Calculated properties

At the PBEsol level, tetragonal SnZr in P4/mmm, tetragonal (remark: doubtful) shows a Fermi-surface average of vF of 4.900 10⁵ m/s. At the N12-SX level, tetragonal MgTiZr2 in P4/mmm, tetragonal (remark: doubtful) shows a Fermi-surface average of vF of 3.314 10⁵ m/s. At the WC level, tetragonal GaMoTa2 in P4/mmm, tetragonal (remark: doubtful) shows a Fermi-surface average of vF of 3.740 10⁵ m/s. At the r2SCAN level, cubic Ag3Pt in Pm-3m, cubic (uniaxial strain ε = +3% along [111]) (remark: doubtful) shows a Fermi-surface average of vF of 10.05 10⁵ m/s. At the WC level, TaSi in Cmcm (remark: doubtful) shows a Fermi-surface average of vF of 5.519 10⁵ m/s. At the AM05 level, orthorhombic AgIn in Cmcm, orthorhombic (remark: doubtful) shows a Fermi-surface average of vF of 10.35 10⁵ m/s. According to r2SCAN, LaGa2Sb in P4/mmm (remark: doubtful) has a Fermi-surface average of vF of 6.289 10⁵ m/s. At the rev-vdW-DF2 level, tetragonal Ca2InPt in P4/mmm, tetragonal (remark: doubtful) shows a Fermi-surface average of vF of 6.342 10⁵ m/s. At the OFR2 level, tetragonal Cu2HfZn in P4/mmm, tetragonal (at the lattice parameters of HfIr2Zn) (remark: doubtful) shows a Fermi-surface average of vF of 3.793 10⁵ m/s. According to PBEsol+SOC, cubic Ga3Mg in Pm-3m, cubic (remark: doubtful) has a Fermi-surface average of vF of 12.21 10⁵ m/s. At the PBEsol level, BaPt3 in R-3m (remark: doubtful) shows a Fermi-surface average of vF of 5.606 10⁵ m/s. At the r2SCAN level, tetragonal Au3Li in P4/mmm, tetragonal (at the lattice parameters of Au3Zn) (remark: doubtful) shows a Fermi-surface average of vF of 9.583 10⁵ m/s.